First-principles data

V3ZrSe6Te2 [Pm, no. 6], fixed Hf3ZrSe6Te2 cell
functional: PBE+D3(BJ)
avg. NN distance rNN: 2.576 Å
mean bond length between the V site and its 6 nearest neighbours: 2.621 Å

ordered Sn0.25Si0.75 [R3m, no. 160]
functional: HSE06@PBE
theoretical minimum vertical band gap: 0.905 eV

Mo3Pd [Pm-3m, no. 221], fixed Mo3Ni cell
functional: MACE-MPA-0 (machine-learned potential)
G_Hill: 75.66 GPa
E_VRH: 211.5 GPa
C11: 387.8 GPa
C12: 322.3 GPa
C44: 131.1 GPa
ν_VRH: 0.398

HfGe2Si3N8 [C2, no. 5], under biaxial strain of -2% in the (001) plane
functional: PBEsol
volume: 11 A^3/atom

PbCdSSe [R3m, no. 160]
functional: PBEsol
directionally averaged hole effective mass (harmonic mean): 0.443 mₑ

LiCr4Co3O12 [Im-3]
functional: PBE+U
largest atomic spin magnetic moment: 2.770 μB

pyrite-type MgF2
functional: PBE0
theoretical band gap: 9.8 eV
measured: MgF2 (P42/mnm): band gap = 12.2 eV

GeBi4Te7 [P-3m1, no. 164]
functional: LDA
directionally averaged hole effective mass (harmonic mean): 0.080 mₑ

ordered In0.625Al0.375P0.5As0.5 [Cm, no. 8]
functional: SevenNet-l3i5+D3(BJ) (machine-learned potential)
lowest q = 0 optical phonon frequency ν_opt (minus sign if imaginary): 47.65 cm⁻¹

Ge2Si [P3m1, no. 156], +1% uniaxial strain parallel to [11-20]
functional: GFN1-xTB (tight binding)
strain energy per atom: 0.717 meV/atom
tension-positive uniaxial stress: 0.966 GPa

Ni4SiGe [P-6m2]
functional: PBE
D(E) averaged from about 0.2 eV below to about 0.2 eV above EF: 0.603 states/eV per atom

Cu2ClBr [P3m1], +1.6% biaxial strain in the (0001) plane
functional: GFN1-xTB (tight binding)
electron band mass: 0.39 mₑ

In3SbP2 [Cc, no. 9]
functional: PBE
volume: 29 A^3/atom

B32 NaTl
functional: r2SCAN+SOC
D(E) averaged from about 0.2 eV below to about 0.2 eV above EF: 0.158 states/eV per atom
mean carrier speed at the Fermi energy: 4.704 10⁵ m/s

ordered AlTe0.25Se0.5S0.25 [P3m1, no. 156]
functional: PBE+D3
theoretical minimum vertical band gap: 1.451 eV

CoPd [P3m1], -1% biaxial strain in the (11-20) plane
functional: PBE
D(E) averaged from about 0.2 eV below to about 0.2 eV above EF: 1.191 states/eV per atom
spin polarisation near the Fermi level: -64.45 %
largest atomic spin magnetic moment: 1.985 μB
strain energy per atom: 2.177 meV/atom
average in-plane stress (tensile positive): -2.714 GPa
measured: unstrained CoPd (phase not stated): ordered moment = 2 μB (for Co, neutron diffraction)

SnO2 [P6_222, no. 180]
functional: r2SCAN
remark: doubtful: it includes the strain energy of another functional's geometry
energy per atom referenced to the R32 structure: 5.34 meV/atom

ordered Si0.5Sn0.5 [Imm2, no. 44], under biaxial strain of +1.2% in the (001) plane
functional: GFN1-xTB (tight binding)
strain energy per atom: 1.882 meV/atom
average in-plane stress (tensile positive): 0.923 GPa

BeCrN2 [P6_3/mmc, no. 194]
functional: MACE-MPA-0 (machine-learned potential)
volume: 7 A^3/atom

Pt3Sn7 [Im-3m, no. 229]
functional: revTPSS
D(E) averaged from about 0.4 eV below to about 0.4 eV above EF: 0.432 states/eV per atom

Zr2Mo2C3Si [P6_3mc, no. 186], +1.5% uniaxial strain parallel to [1-100]
functional: PBEsol
D(E) averaged from about 0.4 eV below to about 0.4 eV above EF: 0.371 states/eV per atom
strain energy per atom: 2.808 meV/atom
tension-positive uniaxial stress: 4.689 GPa

TaPtAl2 [I4/mmm, no. 139]
functional: PBE
volume: 16 A^3/atom

ZrSnGe4Si2O16 [Cm]
functional: r2SCAN
electron band mass: 0.35 mₑ

Bi5Sb3Se12 [Pm]
functional: GFN1-xTB (tight binding)
remark: without LO-TO splitting
ω_max(Γ): 239 cm⁻¹